Computed values

| Crystal | Space group | Case | measured | Theory | Result |
|---|---|---|---|---|---|
| tetragonal Cl2Cu3O4Sr2 | I4/mmm | - | - | r2SCAN | shear modulus μ 32 GPa; E-modulus 83 GPa |
| Pa3Al | I4/mmm | - | - | r2SCAN | formation energy -0.13 eV per atom |
| monoclinic Ni2O8Te3 | C2/c | - | - | HSE06 | maximum phonon frequency ω_max at Γ (HSE06, no NAC) 776 cm⁻¹; HSE06 integrated intensity of the strongest infrared band 1133 km/mol per formula unit; HSE06 total integrated infrared absorption intensity per unit volume 50.33 km/mol per Å³; fraction of the total IR intensity in the strongest line (HSE06) 12 % |
| alpha-zinc metaphosphate | - | - | ZnP2O6 (phase not stated): formation enthalpy = -497.9 kcal/mol (single crystal, 298.15 K) | r²SCANh | formation energy -2.25 eV per atom |
| orthorhombic Zn4Si2O7(OH)2·H2O | Imm2 | - | - | r2SCAN | r2SCAN-calculated ε_inf 2.67 |
| monoclinic ScSrTe4Y | P2/m | - | - | r2SCAN | BTE-calculated LTC along the a axis at 300 K using r2SCAN 3.14 W/(m·K); κph(300 K) parallel to b from the Peierls–Boltzmann equation at the r²SCAN level 3.31 W/(m·K); κL along c at 300 K (r2SCAN-BTE) 1.96 W/(m·K); phonon mean free path at 50% cumulative lattice thermal conductivity at 300 K (BTE, r2SCAN) 21.1 nm; isotropic average of the lattice thermal conductivity tensor at 300 K without isotopic disorder (phonon Boltzmann equation, r2SCAN meta-GGA) 2.76 W/(m·K); r2SCAN BTE 4ph share of heat-carrying phonon scattering at T = 300 K 6.4 % |
| monoclinic BaGa4O7 | C2/c | (31-1) slab | - | r2SCAN | E_vac − E_VBM 6.40 eV |
| orthorhombic Ag4BaSr2 | Immm | (112) slab | - | r2SCAN | E_surf 0.53 J m-2 |
| Y3GaO6 | R-3 | no spin | - | r2SCAN | formation energy -3.40 eV per atom |
| hexagonal Bi2Sc6Tc | P-62m | - | - | r2SCAN | formation energy -0.56 eV per atom |
| tetragonal Al2MnSi | P42/mnm | (111) slab, without spin polarization | - | r2SCAN | work function 4.40 eV |
| tetragonal CaP2 | I4122 | - | - | HSE06 | calculated bandgap 0.98 eV |
| C15 ZrCo2 | Fd-3m | - | bulk modulus = 153 GPa | r2SCAN | bulk modulus K 165 GPa |
| rhombohedral C3NTaZr3 | R3m | - | - | r2SCAN | shear modulus μ 189 GPa; E-modulus 457 GPa |
| monoclinic NbO8Ti3 | P2/m | (10-2) slab | - | r²SCAN+rVV10 | E_surf 0.89 J m-2 |
| scheelite-type yttrium orthovanadate | I41/a | - | YVO4 (I41/amd): band gap = 3.8 eV | r²SCAN+rVV10 | calculated bandgap 3.17 eV |
| tetragonal Bi2NiPdSr | P4/nmm | - | - | r²SCAN+rVV10 | net magnetization 0.00 μB/atom |
| rhombohedral InSbTe3 | R3m | (0001) slab | - | r²SCAN+rVV10 | E_surf 0.15 J m-2 |
| Ca3In2O6 | Pmc21 | - | - | an independent-particle absorption spectrum (r²SCAN, shifted to HSE06's gap) | photovoltaic efficiency limit for an absorber thickness of 50 nm 0.0 %; calculated offset of the absorption edge above Eg 0.29 eV |
| tetragonal BaPt2Sn2 | P4/nmm | - | - | r2SCAN | calculated bandgap 0.00 eV |
| orthorhombic AsIn4P3 | Amm2 | - | - | HSE06 | calculated lowest direct bandgap 1.10 eV |
| tetragonal AsBa2Cl | I41/amd | - | - | HSEsol | net magnetization 0.00 μB/atom |
| Y2HgO4 | C2/m | (100) surface | - | r2SCAN | E_surf 0.64 J m-2 |
| Cu3Au-type MnPt3 | - | - | - | r2SCAN | bulk modulus K 228 GPa |